According to PBE0-D3(BJ), the gas-phase reaction ZnCl(OtBu) → ZnCl(OH) + Me2C=CH2 (remark: not checked against measurements) has a reaction enthalpy at 298 K of 63.9 kJ/mol and a reaction entropy at 298 K and 1 bar of 173 J/(mol K).

According to PW6B95-D3(BJ)//ωB97X-D3(BJ), the gas-phase reaction WCl5 + SiH(OSiH3)3 → W(Si(OSiH3)3)Cl4 + HCl (second reactant: a molecular model of a hydride; surface modeled: silica) (remark: not checked against measurements; the new group bends back onto the metal, which a surface may not allow; strong spin-orbit coupling is left out) has a reaction enthalpy at 298 K of 52.3 kJ/mol.

At the r2SCAN-D4//ωB97X-D3(BJ) level, the gas-phase protolysis Si(CH3)3(N(CH3)2) + HCOOH → Si(CH3)3(OCHO) + HN(CH3)2 shows a reaction enthalpy at 298 K of -52.4 kJ/mol.

At the PBE0-D3(BJ)//ωB97X-D3(BJ) level, the gas-phase oxidative addition Ir(hfac)(CO) + H2 → IrH2(hfac)(CO) (hfac: hexafluoroacetylacetonate) (remark: the same calculation in ωB97M-V missed its lab check on transition metals' reaction enthalpies) shows a reaction enthalpy at 298 K of -199.2 kJ/mol.